DFT results

- amorphous Ga-Zn oxide (Ga:Zn = 1:5), O atom (bonded to 1 Ga and 2 Zn at 1.83 to 1.98 Å) (the higher in coupling of 2 such), defect-free, quenched sample 5: HSE06 on r2SCAN geometries (remark: such values missed their lab check; a learned potential made the glass; the sign means little, as η is near 1) ¹⁷O C_Q 4.55 MHz
- amorphous In-Ga-Zn oxide (In:Ga:Zn = 1:3:6), O atom (bonded to 2 Ga and 1 Zn; 3.04 Å from the defect) at an O vacancy (charge 0; the missing O was bonded to 1 Ga and 3 Zn; nearest metals Ga at 1.6 Å, Zn at 1.6 Å, Zn at 2.1 Å, Zn at 2.4 Å and Ga at 3.4 Å): LAK on r2SCAN geometries (remark: such values missed their lab check; a learned potential made the glass) ¹⁷O C_Q 4.86 MHz